LaYO3 (space group Cm); derived from the RPA on formation and cohesion (on PBEsol's orbitals); formation energy per O atom by the RPA: -6.14 eV
Sr3TiO5 (space group C2); derived from the RPA on formation and cohesion (on PBEsol's orbitals); formation energy per O atom by the RPA: -5.73 eV
Ba3Y4O9 (space group R32); derived from the RPA on formation and cohesion (on PBEsol's orbitals); formation energy per O atom by the RPA: -6.14 eV
Ba3TiO5 (space group I4/mcm); derived from the RPA on formation and cohesion (on PBEsol's orbitals); formation energy per O atom by the RPA: -5.62 eV
dibarium titanate (space group Fmm2); derived from the RPA on formation and cohesion (on PBEsol's orbitals); formation energy per O atom by the RPA: -5.63 eV
Y5ScO9 (space group Cm); derived from the RPA on formation and cohesion (on PBEsol's orbitals); formation energy per O atom by the RPA: -6.38 eV
Ba3Ti3O6(BO3)2 (space group P-62m); derived from the RPA on formation and cohesion (on PBEsol's orbitals); formation energy per O atom by the RPA: -5.23 eV
cubic SrZrO3 (space group Pm-3m); derived from the RPA on formation and cohesion (on PBEsol's orbitals); formation energy per O atom by the RPA: -5.80 eV